DFT results

[DFT-PBE] Rh in Fm-3m: a = 3.829 Å, volumetric mass density = 12.17 g/cm³, mean nearest-neighbor separation = 2.708 Å [experiment: a = 3.8 Å (fcc), density = 12.41 g/cm³ (ccp, 293 K)]
[DFT-PBEsol] LiNbO3-type magnesium metasilicate, ε_[1-100] = -1.6%, uniaxial: a = 4.794 Å, lattice parameter c = 12.47 Å, volumetric mass density = 3.991 g/cm³, mean nearest-neighbor separation = 1.803 Å, d_min(Si–first shell) = 1.753 Å, largest Si–ligand distance in the first coordination shell = 1.870 Å [experiment: unstrained MgSiO3 (enstatite, Pbca): density = 3.19 g/cm³ (initial density before shock)]
[DFT-PBEsol] B2AlSb3 in Imm2: a = 3.875 Å, b lattice parameter = 11.77 Å, lattice parameter c = 5.610 Å, volumetric mass density = 5.373 g/cm³, mean nearest-neighbor separation = 2.337 Å
[DFT-PBE] Rh2Co4Ni in Imm2, (100) plane strained biaxially by -0.8%: a = 2.609 Å, b lattice parameter = 3.561 Å, lattice parameter c = 17.86 Å, volumetric mass density = 10.01 g/cm³, mean nearest-neighbor separation = 2.449 Å, d_min(Ni–first shell) = 2.427 Å
[DFT-PBEsol] spinel MgNi2O4, FM state: a = 8.188 Å, volumetric mass density = 4.977 g/cm³, mean nearest-neighbor separation = 1.944 Å
[DFT-PBEsol] Re3P2S3 in P-62m: a = 6.902 Å, lattice parameter c = 2.847 Å, volumetric mass density = 10.13 g/cm³, mean nearest-neighbor separation = 2.353 Å
[DFT-PBE] TiNiSi4 in Amm2, at 4 GPa: a = 3.590 Å, b lattice parameter = 3.524 Å, lattice parameter c = 12.42 Å, volumetric mass density = 4.628 g/cm³, mean nearest-neighbor separation = 2.456 Å, d_min(Ni–first shell) = 2.438 Å
[DFT (r2SCAN)] lanthanum hexaboride in Pm-3m: a = 4.152 Å, volumetric mass density = 4.726 g/cm³, mean nearest-neighbor separation = 1.859 Å, d_min(La–first shell) = 3.051 Å, largest La–ligand distance in the first coordination shell = 3.051 Å [experiment: a = 4.157 Å (cubic), density = 4.71 g/cm³ (cubic)]
[DFT (r2SCAN)] Al3NP2 in P3m1: a = 3.609 Å, lattice parameter c = 8.958 Å, volumetric mass density = 2.578 g/cm³, mean nearest-neighbor separation = 2.129 Å
[DFT-PBEsol] dihafnium nitride in P42/mnm, (001) plane strained biaxially by +1%: a = 5.340 Å, lattice parameter c = 3.205 Å, volumetric mass density = 13.48 g/cm³, mean nearest-neighbor separation = 2.224 Å, d_min(Hf–first shell) = 2.224 Å, largest Hf–ligand distance in the first coordination shell = 2.234 Å
[DFT-PBEsol] cinnabar-type mercury selenide: a = 4.262 Å, lattice parameter c = 9.690 Å, volumetric mass density = 9.137 g/cm³, mean nearest-neighbor separation = 2.550 Å, d_min(Hg–first shell) = 2.550 Å, largest Hg–ligand distance in the first coordination shell = 2.550 Å [experiment: HgSe (zincblende, F-43m): density = 8.24 g/cm³]
[rev-vdW-DF2] TaMoTe4 in P-6m2: a = 3.606 Å, lattice parameter c = 13.89 Å, volumetric mass density = 8.357 g/cm³, mean nearest-neighbor separation = 2.768 Å, d_min(Ta–first shell) = 2.792 Å, largest Ta–ligand distance in the first coordination shell = 2.792 Å
[DFT (r2SCAN)] anti-NiAs-type niobium nitride, relaxed from P63/mmc: a = 2.969 Å, lattice parameter c = 5.582 Å, volumetric mass density = 8.332 g/cm³, mean nearest-neighbor separation = 2.210 Å, min. NN distance for Nb = 2.210 Å [experiment: a = 2.968, c = 5.535 Å (δ (NbN II), hexagonal, X-ray powder diffraction); NbN (rock-salt (B1), Fm-3m): density = 8.48 g/cm³ (theoretical density from lattice constant)]
[DFT (r2SCAN)] β-beryllium: a = 2.502 Å, volumetric mass density = 1.912 g/cm³, mean nearest-neighbor separation = 2.166 Å, min. NN distance for Be = 2.166 Å [experiment: a = 2.55 Å (bcc), density = 1.806 g/cm³ (bcc, 1523 K)]
[DFT-PBE] Ga2AlN3 in P63mc: a = 3.187 Å, lattice parameter c = 15.53 Å, volumetric mass density = 5.066 g/cm³, mean nearest-neighbor separation = 1.934 Å
[DFT (LDA)] TiZr2O6 in Immm, at 7.5 GPa: a = 3.486 Å, b lattice parameter = 4.903 Å, lattice parameter c = 10.33 Å, volumetric mass density = 6.139 g/cm³, mean nearest-neighbor separation = 2.081 Å, d_min(Ti–first shell) = 2.055 Å
[DFT-PBE] Mn2SeTe in P-6m2: a = 3.921 Å, lattice parameter c = 6.339 Å, volumetric mass density = 6.225 g/cm³, mean nearest-neighbor separation = 2.733 Å, d_min(Mn–first shell) = 2.701 Å, largest Mn–ligand distance in the first coordination shell = 2.946 Å
[DFT-PBEsol] ordered Mg0.5Cd0.5F2 in Cmmm: a = 6.955 Å, b lattice parameter = 6.962 Å, lattice parameter c = 3.241 Å, volumetric mass density = 4.501 g/cm³, mean nearest-neighbor separation = 2.039 Å, d_min(Mg–first shell) = 1.975 Å
[PBE+D3(BJ)] VSn2Se6 in P-3m1: a = 3.731 Å, lattice parameter c = 17.47 Å, volumetric mass density = 6.011 g/cm³, mean nearest-neighbor separation = 2.654 Å, d_min(Sn–first shell) = 2.703 Å, largest Sn–ligand distance in the first coordination shell = 2.703 Å
[DFT-PBEsol] Ni3Cu3Sn2 in P-6m2: a = 5.345 Å, lattice parameter c = 4.223 Å, volumetric mass density = 9.601 g/cm³, mean nearest-neighbor separation = 2.561 Å, d_min(Sn–first shell) = 2.639 Å, largest Sn–ligand distance in the first coordination shell = 2.680 Å
[DFT-PBEsol] magnesium silicon nitride in P3m1, at 12 GPa: a = 3.019 Å, lattice parameter c = 5.158 Å, volumetric mass density = 3.279 g/cm³, mean nearest-neighbor separation = 1.757 Å, mean bond length between the Si site and its 4 nearest neighbours = 1.804 Å [experiment: MgSiN2 (Pna21) at ambient pressure: density = 3.12 g/cm³ (X-ray density, X-ray powder diffraction)]
[DFT-PBE] Mg17CoAl11 in Cm: a = 10.44 Å, b lattice parameter = 14.86 Å, lattice parameter c = 8.922 Å, β angle of the conventional unit cell = 125.0 °
[DFT-PBEsol] SrHfMo2P6 in Pma2, (001) plane strained biaxially by +1%: a = 5.790 Å, b lattice parameter = 5.150 Å, lattice parameter c = 11.75 Å, volumetric mass density = 6.102 g/cm³, mean nearest-neighbor separation = 2.489 Å, d_min(Sr–first shell) = 2.976 Å
[PBE+U] V4BiO10 in C2/m: a = 20.86 Å, b lattice parameter = 3.773 Å, lattice parameter c = 9.837 Å, β angle of the conventional unit cell = 98.50 °